First-principles data

decomposition of chemisorbed or physisorbed NiF₂ to surface-bound NiF and F on Ni/Si-terminated NiSi(111)
functional: harmonic transition-state theory on RPBE//rev-vdW-DF2
remark: a bond is so stretched that an adsorbate may be little more than its pieces; the saddle has no imaginary mode on a rigid slab; the surface itself rearranges; the barrier may be too low, as DFT didn't follow the whole path
log10 k_b (s⁻¹ per site, unit coverages) at 300 °C: 0.9

cubic diamond (C), substitutional aluminum (Al_C), total magnetic moment 2 μB for q = +1 and 1 μB for q = 0
functional: DD-r2SCAN
remark: such values missed their lab check
PL FWHM (0 K, electron capture, initial charge +1): 0.37 eV

amorphous ternary oxide containing gallium and zinc in a mole ratio of 1 to 5, O atom (neighbours Ga at 1.81 Å (which has 4 O), Zn at 1.91 Å (3 O), Zn at 1.95 Å (4 O); 5.72 Å from the defect) at an O vacancy holding one H (charge 0; as H on metal; the missing O was bonded to 4 Zn; nearest metals Zn at 1.8 Å, Zn at 1.8 Å, Zn at 2.2 Å, Zn at 2.7 Å and Zn at 3.3 Å)
functional: r2SCAN meta-GGA
remark: not checked against measurements; a learned potential made the glass; it may ionize in a larger cell; this form is never the stable one in HSE06
oxygen-17 isotropic hyperfine coupling (HFC): -16.7 MHz
¹⁷O HFC tensor principal value of least magnitude: -9.0 MHz
principal ¹⁷O hyperfine coupling constant of intermediate magnitude: -9.1 MHz
¹⁷O hyperfine principal value (largest in magnitude): -32.0 MHz

bare TiN(100) slab, reaction hexyne → C6H10* (in which its C bonds to the surface's N; hexyne = 3-hexyne), A = 1.16 nm² per cell
functional: RPBE//r2SCAN+rVV10
remark: r2SCAN+rVV10 missed its lab check on barriers
E_TS − E_IS, with the adsorbed state as initial state (IS): 1.11 eV
transition-state energy referenced to the reactants at infinite separation: 1.44 eV

bcc Mo Σ3 (111)[11̄0] symmetric tilt GB with F at the boundary, interstitial impurity, 1.45 impurity atoms per nm²
functional: r2SCAN meta-GGA
shortest F–Mo interatomic distance: 2.22 Å
net atomic charge of the F solute from Bader analysis: -0.82 e
solute-induced expansion normal to the boundary (relative to the clean boundary): 0.13 Å

amorphous In-Ga-Zn oxide (In:Ga:Zn = 5:1:3), metal atom (of those within 4 Å) whose 1s level changes most at an O vacancy (charge +2)
functional: LAK on r2SCAN geometries
remark: such values missed their lab check, which had only other elements; a learned potential made the glass; some sites aren't minima in HSE06; some sites include a lasting rearrangement of the glass
¹¹⁵In NMR quadrupolar coupling magnitude abs(C_Q), averaged over 10 In sites: 275 MHz
¹¹⁵In quadrupole coupling e²qQ/h (C_Q), smallest magnitude among 10 sites occupied by In: 123 MHz
largest absolute ¹¹⁵In quadrupole coupling constant C_Q among 10 sites where the atom is In: 367 MHz
1σ spread in the magnitude of C_Q(¹¹⁵In) across 10 In sites: 73 MHz

hexagonal La₂O₃(0001) hydroxylated to 10.0 OH groups/nm², O atom (in CH3O3S; bonded to S; accepting an H bond from O) of the adsorbed product of the step OH* + MeSO3H → O3SMe* + H2O, surface coverage 0.83 nm⁻²
functional: r2SCAN ΔSCF on r2SCAN+rVV10 geometries
remark: not checked against measurements; one of several forms of this termination; the surface is metastable, as it has a lower form; the product may have lower forms
initial-state part of the O 1s shift (relative to O bonded to S in gaseous MeSO3H): -0.89 eV

bcc W Σ3 (111)[11̄0] symmetric tilt GB with P at the boundary, interstitial impurity, 2.87 impurity atoms per nm²
functional: LAK + Landauer transport
remark: the same calculation in r2SCAN missed its lab check on pure metals' clean boundaries; the functionals differ widely on the added resistance; may not be converged; the boundary changed form in its last relaxation
segregation-induced change in GB specific resistance: 0.010 fΩ m²
RA product: 1.68 fΩ m²
mean probability of electron backscattering at the interface: 55.4 %
G/A (Landauer): 0.3287 ×10¹⁵ S/m²

alpha-Al₂O₃ (R3̄c), carbon-on-oxygen substitution (C_O), charge -2, atom: O with 3 Al at 1.77 to 1.85 Å, 2.1 Å from the defect
functional: r2SCAN meta-GGA
ground-state partial charge on oxygen from Bader analysis: -1.65 e
change in O Bader charge relative to the perfect crystal: 0.02 e

amorphous InGaZnO4 of low density (5.53 g/cm³), O atom (bonded to 2 In and 1 Ga at 1.85 to 2.11 Å), defect-free, quenched sample 7
functional: HSE06 on r2SCAN geometries
remark: such values missed their lab check; a learned potential made the glass
¹⁷O quadrupole coupling constant (C_Q): 4.08 MHz

gas-phase dissociative ionization e⁻ + n-Si4H10 → Si2H5⁺ + Si2H5 + 2 e⁻, parent molecule: tetrasilane
functional: PBE0-D3(BJ)//ωB97X-D3(BJ)
remark: not checked against measurements
thermochemical onset at 0 K: 10.81 eV

parallel bilayer of MgCl2 on H-MoTe2 sliding from AbA BcA to AbA CaB stacking, stacking notation starts at the bottom, capitals mark anions, common in-plane lattice imposed on the layers
functional: optB86b-vdW
remark: not checked against measurements; sensitive to the choice of valence shells
interlayer binding energy (in AbA BcA stacking): 18.20 meV/Å²
sliding barrier (out of AbA BcA stacking): 13.46 meV per unit cell
sliding barrier per area (out of AbA BcA stacking): 1.231 meV/Å²
energy barrier for sliding out of AbA CaB stacking: 5.80 meV per unit cell
peak interlayer shear stress (out of AbA BcA stacking): 268 MPa

cubic BAs (F-43m), Sb on B's site, charge +1, 1 unpaired electron, no free-carrier scattering, 1e20 defects/cm³
functional: HSE06 (partly with r2SCAN force constants) + T-matrix and Boltzmann transport
remark: the same calculation in r2SCAN missed its lab check on dopants that give free carriers; leaves out scattering by the defect's spin or reorientation; from a small supercell, whose images affect the defect strongly
κ_L (300 K, boundary MFP 20 nm): 17.9 W/m-K
κ_L (300 K, boundary MFP 100 nm): 43.3 W/m-K
κ_L (300 K, boundary MFP 1000 nm): 72.3 W/m-K

c-BN, hydrogen-on-nitrogen substitution (H_N), charge state -2, off-site H (interstitial–vacancy-like), free-carrier scattering neglected, defect concentration 1×10²⁰ cm⁻³
functional: r2SCAN + T-matrix and Boltzmann transport
remark: this method missed its lab check on dopants that give free carriers; the defect's scattering is probably a little low
κ_L (300 K, boundary MFP 20 nm): 53.0 W/m-K
κ_L (300 K, boundary MFP 100 nm): 121 W/m-K
κ_L (300 K, boundary MFP 1000 nm): 218 W/m-K

reaction MoOCl4(g) + 6 Si2Cl6(g) + H2(g) → MoSi2(s) + 10 SiCl4(g) + H2O(g)
functional: rev-vdW-DF2
remark: this method missed its lab check, putting depositions too far uphill
electronic contribution to the reaction energy: -4.10 eV
Gibbs free energy of reaction at 200 °C and 1 bar partial pressure of each gas: -5.51 eV
Gibbs free energy of reaction at 300 °C and 1 bar partial pressure of each gas: -5.79 eV
Gibbs free energy of reaction at 400 °C and 1 bar partial pressure of each gas: -6.05 eV

electron-impact cracking of CF₂BrCF₂Br gas to CF₂BrCFBr⁺ + F + 2e⁻, parent molecule: 1,2-dibromotetrafluoroethane
functional: ωB97M-V//ωB97X-D3(BJ)
thermochemical onset at 0 K: 13.34 eV

amorphous SiO2 with 4.1 OH per nm², carrying the product of O-H* + Mo(PhEt)2 → O-Mo(PhEt)(PhEt·H)*, reaction Mo(PhEt)(PhEt·H)* + H2 → MoH(PhEt)(PhEt·H)* + H* (with that H on an atom that held the fragment), at a gas pressure of 10 Pa, in a 1.45 nm² simulation cell
functional: transition-state theory on rev-vdW-DF2//r2SCAN+rVV10
remark: not checked against measurements; a lower path may exist; a product has no bond to the surface, and might desorb; a structure isn't fully relaxed; one patch of a glass that a learned potential made; other bonds change too; the precursor's own reaction is doubtful; the saddle covers only part of the step; the slab has a lower form
log10 of the back-reaction rate constant in s⁻¹ at 250 °C: 4.5

Ru (P6₃/mmc), atomic O adsorbate on the (0001)-oriented surface, (011̄9) vicinal, no reconstruction, terraces averaging 10.5 Å in width separated by alternating A- and B-type steps, coverage of one O per 8.1 Å of step, O adsorbed at the close-packed A-step with a square microfacet, binding to 1 Ru in the edge row
functional: DFT (PBEsol)
height relative to the unrelaxed step edge: 1.43 Å
lateral distance from the unrelaxed step edge (positive towards the lower terrace): 0.85 Å
minimum O-Ru distance: 1.70 Å

ScCd7 (Cmcm), r2SCAN structure, axes a < c < b
functional: r2SCAN + spin-orbit coupling + Boltzmann transport with a constant mean free path
remark: not checked against measurements
transverse orbital magnetoresistance Δρ/ρ at Bλ = 100 T nm (averaged over three axes): 4.4 %
transverse orbital magnetoresistance Δρ/ρ at Bλ = 1000 T nm (averaged over three axes): 91 %
relative resistivity change from orbital motion in a longitudinal magnetic field, averaged over three axes at Bℓ = 100 T nm: 2.1 %
relative resistivity change from orbital motion in a longitudinal magnetic field, averaged over three axes at Bℓ = 1000 T nm: 32 %

the reaction HfNCl2* → HfNCl* + Cl* on Hf/N-terminated HfN(100)
functional: optB88-vdW//rev-vdW-DF2
remark: this method puts whole depositions too far uphill; the program warned about an electronic state
reaction energy E_rxn, non-interacting separate adsorbates: 0.38 eV

polar orthorhombic HfO₂ (space group Pca2₁), (111) thin film, +3% biaxial misfit strain, collective polarization reversal with the roles of the polar and spacer layers interchanged
functional: HSE06 on r2SCAN+rVV10 geometries
remark: not checked against measurements; may be too low, as this method's own top may lie elsewhere
activation barrier for ferroelectric switching: 14.9 meV per formula unit

(O₂)_i in amorphous In–Ga–Zn–O (In:Ga:Zn = 2:1:2)
functional: HSE06 (relaxed in HSE06)
remark: a learned potential made the glass; not checked against measurements, and a related check on crystals missed
(0/-2) transition level SD over void-adjacent sites: 0.21 eV
(0/-1) transition level SD over void-adjacent sites: 0.20 eV
(-1/-2) transition level SD over void-adjacent sites: 0.24 eV

SiI adsorbed on Si-terminated ZrSi2(021) (axes c < a < b)
functional: r2SCAN+rVV10//rev-vdW-DF2
remark: the same calculation in rev-vdW-DF2 missed its lab check; some starts fell apart, so it may be short-lived
formation energy relative to SiH₄(g), HI(g) and H₂(g): -1.83 eV

TiB2 (P6/mmm), Ru on B's site
functional: RPBE on r2SCAN geometries
remark: not checked against measurements; may not be converged with the cell's size
heat of solution of ruthenium (references: bulk Ru and bulk B): 7.07 eV